Computed values

Task: estimate the ωB97X-D3(BJ) result for the gas-phase protolysis Pt(CH3)2(cod) + CH3CH(CH3)OH → Pt(CH3CH(CH3)O)(CH3)(cod) + CH4 (cod: 1,5-cyclooctadiene).
Answer: Pt-O bond length in the first product (bond formed by the reaction) 1.97 Å, Pt-O Mayer BO (bond formed, product 1) 0.69, Pt Hirshfeld charge (first product) 0.44 e, d(H–C) of the new bond in the second product 1.10 Å and Mayer's bond order for the new hydrogen-carbon bond in the second-listed product 1.00